Crystal  Case  Functional  Remark  Result
zinc-blende SiGe  rhenium-on-silicon substitution (Re_Si), an ordered alloy, charge +1, spin 1, about Td symmetry, nucleus: Si with 4 Ge at 2.40 Å, 7.85 Å from the atom with the most spin, mean of 12 alike  PBEsol on HSE06 geometries  another electronic state than HSE06's; not a gapped ground state in this method  net spin on the atom (in its Voronoi cell) 0.005 electrons
reaction Ir(cod)(Cp)* → Ir(cyclo[CCHCHCHCH])(cod)* + H* on Ir(211) precovered with 7.7 NH per nm²  1.82 nm² cell, cod: 1,5-cyclooctadiene  rev-vdW-DF2  -  C-H distance in the transition state (breaking bond) 1.22 Å; magnitude of the transition state's imaginary frequency (rigid slab) 39 cm-1; net Bader charge on the adsorbate in the transition state 0.05 e; zero-point correction to the forward barrier -0.10 eV
CH on S's site in free-standing monolayer 1T-PtS2  -  rev-vdW-DF2  such values missed their lab check  transition level above valence band (+1/0) -0.10 eV; transition level below conduction band (+1/0) 1.86 eV; transition level relative to the vacuum level (+1/0) -6.66 eV; transition level above valence band (0/-1) 0.81 eV; transition level below conduction band (0/-1) 0.95 eV; transition level relative to the vacuum level (0/-1) -5.75 eV
alpha-Al2O3  complex formed by a carbon-on-aluminum substitution and a calcium-on-aluminum substitution (C_Al–Ca_Al), charge +1, spin 1/2, about C1 symmetry, nucleus: Ca with 6 O at 2.08 to 2.34 Å, part of the defect, 2.08 Å from the atom with the most spin  DD-PBE0 on HSE06 geometries  a lower, rearranged state exists  quadrupole coupling eQVzz/h of ⁴³Ca -5.04 MHz; net spin on the atom (in its Voronoi cell) 0.017 electrons
β-Si3N4(0001) with 6.0 NH2 and 6.0 NH per nm², then modified (NH2 replaced by Br: 0.7 per nm²)  recoil ejection of Br from the surface, kick along the outward normal to the Br atom, which has 1 Br-Si bond to the surface and lies 0.28 Å below the highest atom, 1.50 nm² cell at 0 K  HSE06 on r2SCAN geometries  not checked against measurements  frozen-atom removal energy (to take neutral Br far away with every atom frozen) 4.25 eV
reactant complex of the gas-phase abstraction Ru(PhEt)(chd) + F → Ru(cyclo[C(CHCH3)CHCHCHCHCH])(chd) + HF  doublet; PhEt: ethylbenzene, chd: 1,3-cyclohexadiene  ωB97X-D3(BJ)  -  entropy at 298 K and 1 bar relative to the separated reactants -89.3 J/(mol K); Ru-F distance (additional bond between the two reactants) 1.95 Å; Ru-F Mayer bond order (additional bond between the two reactants) 0.58; total Hirshfeld charge on the first reactant's atoms 0.38 e; net spin population on the first reactant's atoms 0.94
cadmoselite (CdSe)  rhodium-on-cadmium substitution (Rh_Cd)  r2SCAN+rVV10  -  distance from the Rh atom to its nearest neighbour, Se (charge +1) 2.43 Å; displacement of the Rh atom from the lattice site (charge +1) 0.03 Å; distance from the Rh atom to its nearest neighbour, Se (charge 0) 2.50 Å; displacement of the Rh atom from the lattice site (charge 0) 0.02 Å
CO adsorbed on bare GaSb(110)  coverage 0.63 per nm², intact  ωB97M-V//r2SCAN+rVV10  the same calculation in r2SCAN+rVV10 missed its lab check  adsorption energy (negative if bound) -0.32 eV
4H-SiC  complex formed by a beryllium-on-silicon substitution and a fluorine-on-carbon substitution (Be_Si–F_C), 4H polytype, charge -1, on the C site with 4 Si at 1.89 Å and the Si site with 4 C at 1.89 to 1.90 Å, atom: Si with 1 F at 1.67 Å and 3 C at 1.83 to 1.86 Å, 1.7 Å from the defect  PBEsol ΔSCF on r2SCAN geometries  such values missed their lab check; the frozen core may make Si's shifts 10 to 20% too large  core-level Si 2p binding-energy shift (relative to the same site in the perfect crystal) 0.55 eV; core-level Si 2p binding-energy shift (relative to the mean over Si's sites in the perfect crystal) 0.53 eV
amorphous In-Ga-Zn oxide (In:Ga:Zn = 2:1:2)  Zn atom (with a share of the trapped electrons; neighbours O at 1.91, 2.03, 2.18 and 2.34 Å; nearest metal Zn at 2.44 Å; 2.59 Å from the defect) at interstitial H (charge -1; as a hydroxyl; nearest metals Zn at 2.6 Å, In at 2.6 Å, In at 2.9 Å, In at 2.9 Å and In at 3.0 Å)  HSE06 on r2SCAN geometries  such values missed their lab check; a learned potential made the glass; it may ionize in a larger cell; metals trap two of the electrons, and in HSE06 such forms are almost never as stable as charge +1; the sign means little, as η is near 1  quadrupole coupling C_Q of ⁶⁷Zn 20.1 MHz; field-gradient asymmetry η 0.96
hydroxylated (0001) slab of wurtzite ZnO (bridging OH: 5.6 nm⁻²)  surface O atom (bonded to H and Zn, and to Ga of the adsorbate; 0.6 Å above the adsorbate-free surface's top heavy atom) beside the adsorbed product of the step O-Ga(NMe2)2* + H2O → O-Ga(NMe2)(OH)* + HNMe2 (earlier: Ga(NMe2)3 monomer binds at O-H and loses NMe2 as HNMe2), coverage 0.92 per nm²  r2SCAN+rVV10  the slab has an unscreened polarization field; the product may have lower forms  bond length O-H 0.96 Å; bond length O-Zn 1.98 Å; bond length O-Ga (to the adsorbate) 1.92 Å
product complex of the gas-phase abstraction Ir(acac)3 + OH → Ir(CH3C(O)CHC(CH2)O)(acac)2 + H2O  doublet; acac: acetylacetonate  PBE0-D3(BJ)//ωB97X-D3(BJ)  not checked against measurements  enthalpy at 298 K relative to the separated reactants -129.9 kJ/mol
single H trapped at an O vacancy in amorphous In–Ti–O with an In:Ti cation ratio of 5:1  charge 0, with H bonded to In at 1.87 Å, In at 2.10 Å, and 2.58 Å from the nearest O  r2SCAN  a learned potential made the glass  Bader charge of H -0.45 e
reaction Ru(PhEt)(chd)(g) + 37/2 O2(g) → Ru(s) + 14 CO2(g) + 9 H2O(g)  PhEt: ethylbenzene, chd: 1,3-cyclohexadiene  r2SCAN+rVV10//rev-vdW-DF2  this method missed its lab check, putting depositions too far uphill  electronic reaction energy -76.04 eV; reaction free energy with each gas at 1 bar (200 °C) -77.75 eV; reaction free energy with each gas at 1 bar (300 °C) -78.20 eV; reaction free energy with each gas at 1 bar (400 °C) -78.66 eV
Ge-I  complex formed by substitutional phosphorus and substitutional antimony (P_Ge–Sb_Ge), net spin 0 μB at charge +2 and 1 μB at charge +1  HSE06  one charge is never the lowest (negative U); the pair isn't bound at some charges; from an extrapolated curve; such barriers missed their lab check, and real ones can be far lower  classical capture barrier from the configuration-coordinate curves (electron capture at charge +2) 0.05 eV; Marcus capture barrier (electron capture at charge +2) 0.01 eV; Marcus capture barrier (hole capture at charge +1) 0.09 eV
amorphous SiO2 of low density  reaction Si-O + H2 → Si-H + H-O of one molecule with one Si-O bond, at one 1.64 Å bond picked for a low product, with the attacked Si bonded to 4 O, and the leaving O to 2 Si at an angle of 134° to the bond  r2SCAN on r2SCAN+rVV10 geometries  the same calculation in r2SCAN+rVV10 missed its lab check on reaction energies; the glass is a bond-switching model  reaction energy (from the free gas and the empty glass, negative if favourable) 0.51 eV